DFT results

Formula & Symmetry & Theory & Formation energy [eV atom⁻¹] \\
\hline
WTiSn2Te8 & C2/m & PBEsol & -0.18 \\
CdHg5S5Se & P3m1 & PET-OMAD-S (machine-learned potential) & -0.26 \\